Simulation summary

Within rev-vdW-DF2, the transition state for diffusion of C into the stepped Rh(211) surface (1.4 C atoms/nm², between its most stable site on the surface and that up to 2.15 Å deep) is found to have a height of C relative to the top atomic plane of the clean surface of -1.06 Å, a C–Rh NN distance of 1.82 Å and a partial charge on C from Bader analysis of -0.38 e.